First-principles data

Within GFN1-xTB (tight binding), B3GaN2P2 (space group Cm) is found to have a volume of 11 Å³ per atom.

Within PBEsol, CoNiPd (space group P3m1) (-3% biaxial strain in the (11-20) plane) is found to have a volume of 12 Å³ per atom.

AlBiO6ScY (space group R3) was studied in PBE, where its volume equals 13 Å³ per atom.

Within PBE, Al3N4Y (space group Pm) is found to have a volume of 12 Å³ per atom.